| compound | symmetry | case | functional | remark | ⁶⁹Ga isotropic hyperfine coupling [MHz] | Ga-69 dipolar hyperfine constant A_dip (A∥ = A_iso + 2A_dip) [MHz] |
|---|---|---|---|---|---|---|
| β-gallia | C2/m, #12 | Ag(Ga) defect, charge 0, spin 1, on the Ga site with 6 O at a mean 2.00 Å, about Cs symmetry, nucleus: Ga with 6 O at 1.93 to 2.06 Å, 3.08 Å from the atom with the most spin, mean of 2 alike | r²SCAN on HSE06 geometries | the isotropic part lacks core polarization; in a test radical the isotropic part was over 25% off the all-electron value | -20.9 | 0.31 |
| gallium mononitride | - | Cd(Ga)–Mn(Ga) center, charge -1, spin 2, about Cs symmetry, nucleus: Ga with 4 N at 1.95 Å, 3.18 Å from the atom with the most spin, mean of 2 alike | HSE06 | the isotropic part lacks core polarization | 9.91 | 0.69 |
| gallium monophosphide | - | Si(Ga)–Si(Ga) center, charge +1, spin 1/2, about C2v symmetry, nucleus: Ga with 4 P at 2.36 to 2.37 Å, 6.69 Å from the atom with the most spin, mean of 2 alike | r²SCAN on HSE06 geometries | the isotropic part lacks core polarization; in a test radical the isotropic part was over 25% off the all-electron value | 10.6 | 0.21 |
| gallium monoarsenide | - | Ga(As)–S(As) center, charge 0, spin 1/2, about C1 symmetry, nucleus: Ga with 3 As at 2.44 to 2.48 Å and 1 Ga at 2.52 Å, 2.52 Å from the atom with the most spin | DD-PBE0 on HSE06 geometries | sensitive to the k-mesh; the isotropic part lacks core polarization | 395 | 55.0 |
| hafnium zirconate | Pc, #7 | Ga(Hf)–Y(Hf) center, polar orthorhombic phase, Hf and Zr in alternate (001) planes, charge -1, spin 1/2, about C1 symmetry, nucleus: Ga with 6 O at 1.95 to 2.10 Å, part of the defect, 1.95 Å from the atom with the most spin | PBEsol on HSE06 geometries | a lower, rearranged state exists; the isotropic part lacks core polarization | -85.3 | -0.24 |
| monoclinic indium gallium zinc oxide | P2/m, #10 | Ga(Zn)–Li(Zn) center, Ga and Zn ordered in rows, charge +1, spin 1/2, about C1 symmetry, nucleus: Ga with 4 O at 1.83 to 1.88 Å, 2.65 Å from the atom with the most spin | HSE06 | the isotropic part lacks core polarization | -37.0 | -0.50 |